Computed values

1. Li4Fe7O12 (space group C2/m): r2SCAN+U ΔE_f -1.8 eV atom⁻¹